Calculated properties

At the PBEsol on r2SCAN geometries level, Snᵢ diffusion in ZrSi₂ (Cmcm, No. 63) (cell edges c, a, b in order of increasing length) (remark: not checked against measurements) shows a migration barrier (within the (010) plane) of 2.00 eV, a migration barrier (in all three dimensions) of 2.82 eV and a solution energy at the highest saddle (against bulk Sn) of 5.82 eV.
At the PBEsol on r2SCAN geometries level, vacancy-mediated Ti self-diffusion in TiC (Fm3̄m, No. 225) (diffusion of the material's own atoms) (remark: not checked against measurements; a lower path may be missing; activation energies built on it missed their lab check) shows a migration barrier (in all three dimensions) of 4.90 eV.
At the GGA-PBEsol level, diffusion of the pair of substitutional Ag and a vacancy on Si sites along the (112)[1-10] symmetric tilt grain boundary in C11b WSi2 (remark: not checked against measurements; may depend on the cell's width) shows a migration barrier (along [1-10]) of 2.18 eV, a migration barrier in the easiest direction minus the bulk's of 1.44 eV and a migration barrier in the easiest direction minus the bulk's, plus the segregation energy of -1.12 eV.
At the r²SCAN level, Mn diffusing by the vacancy mechanism in NbN (P6̄m2, No. 187) (Nb-site substitutional–vacancy pair, vacancy also on the Nb site) (remark: not checked against measurements; activation energies built on it missed their lab check) shows a migration barrier (within the (001) plane) of 2.56 eV, a upper bound on the migration barrier (in all three dimensions) of 3.48 eV and a top of the highest hop in which the guest moves (above the lowest guest-vacancy pair) of 1.55 eV.
According to RPBE on r2SCAN geometries, Osᵢ diffusion in WN (Pm3̄m, No. 221) (remark: not checked against measurements; a lower, disordered structure isn't counted; a lower resting form isn't counted; a lower path may be missing) has a migration barrier (in all three dimensions) of 4.88 eV, a solution energy at the highest saddle (against bulk Os) of 7.41 eV and a migration barrier as a true interstitial, never resting on a host atom's site of 7.14 eV.
According to RPBE on r2SCAN geometries, Znᵢ diffusion in Ti₂AlC (P6₃/mmc, No. 194) (remark: not checked against measurements) has a migration barrier (within the (001) plane) of 0.28 eV, a upper bound on the migration barrier (in all three dimensions) of 6.68 eV and a solution energy at the highest saddle (against bulk Zn) of 0.88 eV.
At the r²SCAN level, Nb diffusing by the vacancy mechanism in Re (P6₃/mmc, No. 194) (Re-site substitutional–vacancy pair, vacancy also on the Re site) (remark: not checked against measurements) shows a migration barrier (within the (001) plane) of 1.67 eV, a upper bound on the migration barrier (in all three dimensions) of 1.83 eV, a top of the highest hop in which the guest moves (above the lowest guest-vacancy pair) of 0.21 eV and a solute-vacancy binding energy (positive if they attract) of 0.37 eV.
According to r²SCAN, diffusion of the interstitial H along the coincidence interface of Al3Sc(111) with Si-terminated 3C-SiC(111) (matched at 4:13 surface cells, rotated by 13.9°, SiC strained by 4.1% and 4.1%) (remark: this method missed its lab check; an idealized interface) has a migration barrier (along [10-1]) of 0.80 eV, a migration barrier (along [-12-1]) of 0.80 eV, a migration barrier in the easiest direction minus the bulk's of 0.65 eV and a migration barrier in the easiest direction minus the bulk's, plus the segregation energy of -0.32 eV.
At the GGA-PBEsol level, Inᵢ diffusion in cubic Y₂O₃ (Ia3̄, No. 206) (path: the lowest for long-range travel, charge +3) (remark: not checked against measurements) shows a migration barrier of 1.39 eV, a migration volume (positive if pressure raises the barrier) of 5.8 Å³, a slope of the migration barrier with tensile biaxial strain in the (001) plane (minimum over orientations) of -232 meV/%, a slope of the migration barrier with tensile biaxial strain in the (001) plane (maximum over orientations) of 60 meV/%, a slope of the migration barrier with tensile strain under uniaxial stress along [110] (minimum over orientations) of -180 meV/% and a slope of the migration barrier with tensile strain under uniaxial stress along [110] (maximum over orientations) of 68 meV/%.
According to RPBE on r2SCAN geometries, Fe diffusing by the vacancy mechanism in RuTi (Pm3̄m, No. 221) (Ti-site substitutional–vacancy pair, vacancy also on the Ti site) (remark: not checked against measurements; an upper bound; activation energies built on it missed their lab check) has a migration barrier (in all three dimensions) of 2.44 eV and a top of the highest hop in which the guest moves (above the lowest guest-vacancy pair) of 2.17 eV.
According to GGA-PBEsol, diffusion of the interstitial Cu along the (10-13) twin boundary in WC-type TaN (remark: not checked against measurements) has a migration barrier (along [1-210]) of 1.35 eV and a migration barrier (along [30-3-2]) of 6.35 eV.
At the PBEsol on r2SCAN geometries level, Rh migration by the interstitial mechanism in Ta2N (P-31m) (remark: not checked against measurements; a lower, disordered structure isn't counted) shows a migration barrier (within the (001) plane) of 1.24 eV, a migration barrier (in all three dimensions) of 2.36 eV and a solution energy at the highest saddle (against bulk Rh) of 6.90 eV.
According to PBEsol on r2SCAN geometries, Gaᵢ diffusion in ZrB₂ (P6/mmm, No. 191) (remark: not checked against measurements; a lower path may be missing) has a migration barrier (in all three dimensions) of 4.37 eV.
According to RPBE on r2SCAN geometries, Ti diffusing by the vacancy mechanism in RhSi (Pnma, No. 62) (substitutional on the Rh site, paired with a Rh vacancy, b < a < c setting) (remark: not checked against measurements; an upper bound; activation energies built on it missed their lab check) has a migration barrier (along [010]) of 2.74 eV, a upper bound on the migration barrier (within the (001) plane) of 2.77 eV, a upper bound on the migration barrier (in all three dimensions) of 3.00 eV and a top of the highest hop in which the guest moves (above the lowest guest-vacancy pair) of 2.74 eV.
According to optB86b-vdW on r2SCAN geometries, Co diffusing by the vacancy mechanism in IrSi (Pnma, No. 62) (substitutional on the Si site, paired with a Si vacancy, b < a < c setting) (remark: not checked against measurements; an upper bound; activation energies built on it missed their lab check) has a migration barrier (along [010]) of 0.65 eV, a upper bound on the migration barrier (in all three dimensions) of 1.60 eV and a top of the highest hop in which the guest moves (above the lowest guest-vacancy pair) of 0.39 eV.
According to optB86b-vdW on r2SCAN geometries, Ga diffusing by the vacancy mechanism in Ta (Im3̄m, No. 229) (Ta-site substitutional–vacancy pair, vacancy also on the Ta site) (remark: not checked against measurements) has a migration barrier (in all three dimensions) of 0.88 eV, a top of the highest hop in which the guest moves (above the lowest guest-vacancy pair) of 0.57 eV and a solute-vacancy binding energy (positive if they attract) of 0.42 eV.
According to RPBE on r2SCAN geometries, Ag diffusing by the vacancy mechanism in NiSi₂ (Fm3̄m, No. 225) (starting from Ag_Ni + V_Ni, lowest-energy pair with Ag moved to the Si site) (remark: not checked against measurements; an upper bound; activation energies built on it missed their lab check) has a migration barrier (in all three dimensions) of 3.11 eV and a top of the highest hop in which the guest moves (above the lowest guest-vacancy pair) of 2.98 eV.
According to RPBE, diffusion of the interstitial C along the coincidence interface of Al-terminated θ-CuAl2(001) with N-terminated WC-type TaN(0001) (near-coincidence 3:15 cell, rotated through 15°, TaN layer under 0.1% and -3.7% in-plane strain) (remark: the same calculation in r2SCAN missed its lab check; an idealized interface; metastable, as the host can rebuild around the defect) has a migration barrier (along [010]) of 1.22 eV, a migration barrier (along [-100]) of 1.22 eV, a migration barrier in the easiest direction minus the bulk's of 0.45 eV and a migration barrier in the easiest direction minus the bulk's, plus the segregation energy of -0.02 eV.
According to r²SCAN, vacancy-mediated Al self-diffusion in PtAl₂ (Fm3̄m, No. 225) (diffusion of the material's own atoms) (remark: not checked against measurements; activation energies built on it missed their lab check) has a migration barrier (in all three dimensions) of 1.04 eV.
At the GGA-PBEsol level, Crᵢ diffusion in alpha-CaF₂ (path: the lowest for long-range travel, charge +1) (remark: depends on the cell's size; not checked against measurements) shows a migration barrier of 1.42 eV and a migration volume (positive if pressure raises the barrier) of 12.9 Å³.
At the GGA-PBEsol level, Taᵢ diffusion in zircon-type HfSiO₄ (path: the lowest for long-range travel along one line, charge +2) (remark: not checked against measurements) shows a migration barrier of 0.27 eV.
According to r²SCAN, C migration by the interstitial mechanism in zinc-blende InP (F-43m) (path: the lowest for long-range travel, charge +2) has a migration barrier of 1.17 eV.
At the r²SCAN level, interstitial W in W5Si3 (I4/mcm) (remark: this method missed its lab check on diffusion in compounds; its lowest form is W on Si's site plus Si interstitial; a lower path may exist; the path runs obliquely to this direction) shows a migration barrier (in the basal plane) of 2.02 eV, an activation energy of diffusion, formation plus migration (in the basal plane, stoichiometric crystal at 300 °C) of 7.28 eV, a migration barrier counted from the lowest metastable state on its path (in the basal plane) of 1.84 eV and a saddle-point energy relative to the unreconstructed defect (in the basal plane) of 1.29 eV.
At the HSE level, diffusion of the pair of substitutional Ge and a vacancy on Si sites along the Σ13 (510)[001] symmetric tilt grain boundary in diamond-cubic Si (charge state of the defect: 0) (remark: not checked against measurements) shows a migration barrier (along [001]) of 2.40 eV, a migration barrier (along [1-50]) of 2.51 eV, a migration barrier in the easiest direction minus the bulk's of 1.79 eV and a migration barrier in the easiest direction minus the bulk's, plus the segregation energy of 0.10 eV.